PBE0-D3(BJ)//ωB97X-D3(BJ) predicts that the gas-phase dissociation Te(OMe)2 → Te(OMe) + OCH3 (remark: not checked against measurements) has a BDE(0 K) of 2.20 eV.
DFT-r2SCAN gives an O atom (bonded to 3 In; 3.52 Å from the defect) at an O vacancy holding one H (charge -1; as H on metal; the missing O was bonded to 4 In; nearest metals In at 1.7 Å, In at 1.9 Å, In at 2.2 Å, In at 3.1 Å and In at 3.7 Å) in amorphous In-Ga-Zn oxide (In:Ga:Zn = 10:1:1) (remark: such values missed their lab check; a learned potential made the glass; it may ionize in a larger cell; metals trap two of the electrons, and in HSE06 such forms are almost never as stable as charge +1) a C_Q (e²qQ/h) of ¹⁷O of 4.53 MHz and an asymmetry parameter η of the electric field gradient tensor of 0.50.
DFT-r2SCAN predicts that an O atom (bonded to 3 Ga; 3.53 Å from the defect) at interstitial H (charge -1; as a hydroxyl; nearest metals Zn at 2.4 Å, Ga at 2.5 Å, In at 2.6 Å, In at 2.7 Å and Zn at 3.0 Å) in InGaZnO4 quenched into the amorphous state at 3 K ps⁻¹ (remark: not checked against measurements; a learned potential made the glass; it may ionize in a larger cell; metals trap two of the electrons, and in HSE06 such forms are almost never as stable as charge +1; includes a lasting rearrangement of the glass; without the cell's charged background, about 0.2 eV higher per unit of positive charge; with the core hole its sign may differ) has an initial-state O 1s binding energy relative to the average for oxygen in the defect-free film of 0.63 eV and a defect-induced initial-state shift in the O 1s binding energy of the same atom of 0.11 eV.
DFT-HSE06 gives the Vac_O defect in monoclinic hafnium dioxide (space group #14) (charge +1, spin 1/2, on the O site with 3 Hf at a mean 2.08 Å, about C1 symmetry, nucleus: O with 3 Hf at 2.05 to 2.11 Å, 3.65 Å from the atom with the most spin) a ¹⁷O A-tensor eigenvalue of smallest magnitude of -6.98 MHz, a principal component of A(¹⁷O) with the second-largest magnitude of -7.18 MHz, an oxygen-17 hyperfine interaction tensor eigenvalue farthest from zero of -16.1 MHz and a core spin-polarisation contribution to A_iso(¹⁷O) of 2.19 MHz.